Simulation summary

r²SCAN gives L21 Co2MnSi (+2% biaxial strain in (111), no Poisson relaxation) a near-Fermi-level density of states (DOS, window half-width ≈ 0.2 eV) of 0.297 states/eV per atom, a mean Fermi speed of 5.448 10⁵ m/s, a DOS spin polarization near EF of 94.73 %, a highest spin moment of any atom of 3.209 μB, an E_strain of 14.95 meV atom⁻¹ and a mean in-plane stress σ∥ (positive = tensile) of 10.41 GPa. Experimentally, unstrained Co2MnSi (L21, Fm-3m) has an ordered moment of 3.6 μB (for Mn).